Compound  Symmetry  Method  Birefringence (extraordinary less ordinary index)
Be2Zn3S3Se2  R3m  GGA-PBEsol  0.033